DFT results

Sc3Zn2Ga4 [C2/m]; r²SCAN; real permittivity ε′ at 633 nm 3.6; ε_2 at 633 nm 18
BaSrPt2 [P-6m2]; r²SCAN; first-neighbor distance r(Pt–Pt) 2.70 Å; d_NN(Sr–Pt) 3.17 Å; d_NN(Ba–Pt) 3.18 Å
tetragonal NiAu3 [P4/mmm]; r²SCAN; ε_2^inter(3 eV) 9.1; ε_2^inter(5 eV) 5.6
GeSbTe3 [R-3]; r2SCAN+rVV10; effective mass of conduction electrons within the a–b plane 0.10 mₑ; electron mass parallel to the c-axis 0.24 mₑ
orthorhombic TaNb14Ir [Cmmm]; r²SCAN; CIELAB lightness L* 82; redness (a*) 1; colour coordinate b* 4; CIELAB chroma C* 4
tetragonal Ba2RhPd4Sb3 [P-4m2]; r²SCAN; density of states at the Fermi level 0.73 per eV per atom
tetragonal La2MgIr3Ga4 [P-4m2]; r²SCAN; ΔH_f -0.7 eV atom⁻¹
Sc4AgInGa2 [R-3m]; r²SCAN; abs. cross section per particle volume (small sphere in water, 400–700 nm) 15 μm²/μm³; abs. cross section per particle volume (small sphere in water, 700–1350 nm) 4.5 μm²/μm³